Computed values

crystal & symmetry & experiment & functional & remark & E$_f$ [eV per atom] \\
\hline
orthorhombic BaBiSr & Imm2, No. 44 & - & PET-MAD-S 1.6 (machine-learned potential) & - & -0.97 \\
t-HfO$_2$ & - & HfO2 (monoclinic, P21/c): formation enthalpy = -1144.7 kJ/mol (298 K) & PW91 & doubtful: it includes the strain energy of another functional's geometry & -3.56 \\
L10 FeNi & P4/mmm, No. 123 & - & GGA-PBEsol & - & -0.05 \\
orthorhombic CaF$_4$Hg & Cmmm, No. 65 & - & GGA-PBEsol & - & -2.64 \\